First-principles data

formula & symmetry & functional & result \\
\hline
copper thiogallate & P4/mmm & DFT-r2SCAN & mean density of states in a window of roughly ±0.2 eV centred on E$_F$ 0.367 states/eV per atom; average v$_F$ 6.889 10⁵ m/s \\
C$_4$Ti$_3$W & Pm$\bar{3}$m & DFT-PBE & mean density of states in a window of roughly ±0.2 eV centred on E$_F$ 0.333 states/eV per atom \\